DFT results

| formula | space group | method | mean Bader charge (K) [e] | mean Bader charge (Mg) [e] | mean Bader charge (Mn) [e] | mean Bader charge (Cl) [e] |
|---|---|---|---|---|---|---|
| K3MgMn2Cl9 | P-3m1 | r²SCAN+U+rVV10 | 0.90 | 1.74 | 1.47 | -0.82 |